Simulation summary

PBEsol run on ZnSc₂GeN₄ (I-4, tetragonal) finished: frequency of the lowest Γ-point optical mode (negative values denote imaginary frequencies) = 171.9 cm⁻¹, mean high-frequency relative permittivity = 6.664, direction-averaged n(0) = 2.582, birefringence (ne − no) = -0.006
MACE-MPA-0+D3(BJ) (machine-learned potential) run on CsScS2 (P63/mmc), -1.5% uniaxial strain along [1-100] finished: V/N = 25.0 Å³ per atom
optB88-vdW run on SrAuGaN (P4/nmm) finished: V/N = 19.5 Å³ per atom
r²SCAN run on Hf₂Ir (P4/mmm, tetragonal) finished: ρ0λ along c = 20.96 10⁻¹⁶ Ω m²
HSE06 run on NaRa₂O₆Cl (Fm-3m, cubic) (remark: doubtful) finished: reciprocal of the direction-averaged inverse hole effective mass = 3.396 m0
PBEsol run on Y₂InBiO₇ (Ama2, orthorhombic) finished: formation energy = -2.32 eV per atom
SOGGA run on HfGeS₂ (R-3m, rhombohedral) finished: frequency of the lowest Γ-point optical mode (negative values denote imaginary frequencies) = 36.36 cm⁻¹
r2SCAN+D3(BJ)-ATM run on ilmenite-type CaSnO₃, +1% biaxial strain parallel to (0001) finished: mean high-frequency relative permittivity = 3.609, direction-averaged n(0) = 1.900, birefringence (ne − no) = -0.098